First-principles data

With DFT-PBEsol, we obtain for Al at the (11-23)[1-100] symmetric tilt grain boundary in hcp Ru (solute coverage 1.21 atoms/nm²) (remark: the same calculation in r2SCAN missed its lab check) a lowest segregation energy E_seg,min with respect to the most stable solute site in bulk Ru (negative if bound) of -0.84 eV.
Calculations on CH2* on Si/Ti-terminated Ti5Si3(0001) with r²SCAN+rVV10//rev-vdW-DF2 (remark: the same calculation in rev-vdW-DF2 missed its lab check; run without spin, with rev-vdW-DF2's change with spin added; the program warned about an electronic state) yield a formation energy relative to CH4(g) and H2(g) of -0.01 eV.
Calculations on the gas-phase ion-pair dissociation e⁻ + InCl3(PH3) → InCl2(PH3)⁺ + Cl⁻ + e⁻ with B2GP-PLYP-D3(BJ)//ωB97X-D3(BJ) (remark: not checked against measurements) yield a thermochemical threshold E_th(0 K) of 7.35 eV.
Calculations on an inhibitor layer of methanethiol (bound by MeSH → CH3S* + ½ H2) on clean TiN(100) surface (supercell area of 1.78 nm²) with rev-vdW-DF2//r²SCAN+rVV10 (remark: r2SCAN+rVV10 missed its lab check on layers' densities and losses; its electronic state is in doubt) yield a reaction energy per molecule for raising the grafting density from 3.9 to 5 nm⁻² of -1.06 eV, a reaction energy per molecule for raising the grafting density from 5 to 5.6 nm⁻² of -0.99 eV, a reaction energy per molecule for raising the grafting density from 5.6 to 6.2 nm⁻² of -0.35 eV and a reaction energy per molecule for raising the grafting density from 6.2 to 6.7 nm⁻² of -0.12 eV.
Calculations on the protolytic elimination of HF from AlF3 + N2H4 to form Al(NH2NH)F2 in the gas phase with collision-limit rate theory on ωB97M-V//ωB97X-D3(BJ) (remark: this method missed its lab check on rates; no saddle was found, and the real rate may be far lower; the pair may be trapped as a complex) yield a common logarithm of an upper bound on the high-pressure-limit reaction probability per collision at 100 °C of -9.3, a common logarithm of an upper bound on the high-pressure-limit reaction probability per collision at 200 °C of -7.4, a common logarithm of an upper bound on the high-pressure-limit reaction probability per collision at 300 °C of -6.1 and a common logarithm of an upper bound on the high-pressure-limit reaction probability per collision at 400 °C of -5.2.
With r²SCAN ΔSCF on r²SCAN+rVV10 geometries, we obtain for a Cl atom (bonded to Al) of intact adsorbed AlMeCl2 on bare Rh(111) (coverage 1.01 per nm²) (remark: its lab check passed, but had no case like this) a Cl 2p3/2 core-level binding energy relative to E_F (calibrated against one experimental peak) of 198.34 eV.
With DFT-HSE06, we obtain for V(Si) in sinoite (N2OSi2) (charge +1, spin 1/2, about C1 symmetry, nucleus: Si with 1 O at 1.62 Å and 3 N at 1.71 to 1.74 Å, 3.49 Å from the atom with the most spin) (remark: the state is in doubt) a spin-up minus spin-down electron count in the atom's Voronoi cell of 0.001 electrons, a s-orbital spin population in the atom's PAW sphere of -0.001 electrons, a PAW-sphere p spin population of the atom of -0.001 electrons and an integrated d spin density inside the atomic PAW sphere of 0.001 electrons.
With rev-vdW-DF2//r²SCAN+rVV10, we obtain for trichloro(cyclopentadienyl)hafnium adsorbed on a full inhibitor layer of acetic acid (bound by AcOH + NH2* → C2H3O2* + NH3; 4.3 per nm²) on amorphous Si3N4 with surface densities of 4.3 NH2 and 4.3 NH per nm² (supercell area of 1.16 nm²) (remark: not checked against measurements; one patch of a glass that a learned potential made; the slab has a lower form) an energy of molecular adsorption, with negative values meaning bound of -0.72 eV.
Calculations on a pair of neutral Li and Co atoms in vacuum (lowest electronic state found, unrestricted calculation) with scalar-relativistic r²SCAN yield a ⟨S²⟩ value at R = 0.7 Å of 0.00, a ⟨S²⟩ value at R = 0.8 Å of 0.00, a ⟨S²⟩ value at R = 0.9 Å of 0.00, a ⟨S²⟩ value at R = 1 Å of 2.04, a ⟨S²⟩ value at R = 1.1 Å of 2.06 and a ⟨S²⟩ value at R = 1.2 Å of 2.07.
With B2GP-PLYP-D3(BJ)//ωB97X-D3(BJ), we obtain for the gas-phase dissociative electron attachment e⁻ + AlH3(NEtMe2) → AlH2(NEtMe2)⁻ + H (remark: not checked against measurements) a thermochemical threshold E_th(0 K) of 3.55 eV.
With r²SCAN (VASP), we obtain for Te_P at the (111) CTB in InP (space group F-43m) (rotation twin, charge state +1, relative to the same bulk site on the lower-energy side of the polar boundary) (remark: not checked against measurements; uncertain by about 0.005 eV from the potential step across the fault) a site energy ΔE in a hexagonal (h) stacking environment, 1.3 Å from the centre of the planar defect towards the cation-terminated face of -0.007 eV, a site energy E_site in cubic (ABC) stacking at a distance of 2.1 Å from the central plane of the fault in the anion-face direction of 0.010 eV, a relative energy of the site with local cubic stacking 4.7 Å from the fault midplane on the cation-face side of -0.004 eV and a site energy E_site in cubic (ABC) stacking at a distance of 5.6 Å from the central plane of the fault in the anion-face direction of 0.015 eV.
With HSE06 (partly with r²SCAN force constants) + T-matrix and Boltzmann transport, we obtain for As(O) in wurtzite OZn (space group P6_3mc) (charge -1, defect conc. 1E20 cm-3, w/o free-carrier scattering) (remark: the same calculation in r2SCAN missed its lab check on dopants that give free carriers; the defect's scattering is probably a little low; the longest shear waves are probably too slow) an average inverse relaxation time for phonon-defect scattering at 0.5 THz of 0.064 ns⁻¹ and an average inverse relaxation time for phonon-defect scattering at 1 THz of 1.4 ns⁻¹.